DFT results

DFT-PBEsol run on MgCoF4 (space group Cmmm), +1% biaxial strain in the (001) plane, {001} in the parent tetragonal cell finished: unit cell dimension a = 6.627 Å, b-axis lattice constant = 6.656 Å, unit cell dimension c = 3.096 Å
DFT-HSE06 run on monoclinic zinc tungstate, Sn-for-Zn substitution (Sn(Zn)), sublattice concentration 1/4 finished: calculated maximum gap around the Fermi energy = 2.187 eV, calculated E_LUMO − E_HOMO = 2.033 eV
DFT-r2SCAN run on TaCo2Al5(100) surface (space group I4/mmm), 5.8 Å thick (remark: doubtful) finished: spin polarization around the Fermi energy = -13.98 %
TM run on ScSeS(001) surface (space group C2/m), 20.2 Å thick finished: calculated Eg^dir = 1.116 eV
DFT-PBEsol run on Ti2Co, film, in (001) orientation,, slab thickness ca. 10 Å, Miller indices {100} in the underlying cubic lattice, Nb substitution at the outermost Ti positions finished: spin polarization around the Fermi energy = -19.80 %
DFT (LDA) run on Zn2Al3 (space group P-3m1), neutral B interstitial (B(i)), 35-atom host supercell finished: density of states N(E) averaged over approximately EF ± 0.4 eV = 0.330 states/eV per atom
HISS+SOC run on Mg2ZrO4(010) surface (space group C2/m), 6.6 Å thick finished: calculated Eg^dir = 5.205 eV
DFT-r2SCAN run on Ca4O3F2 (space group C2/m), Cl-for-O substitution (Cl(O)) (6-fold site), sublattice concentration 1/9 (remark: doubtful: two programs disagree under PBEsol) finished: total spin magnetic moment of the cell = 1 μ_B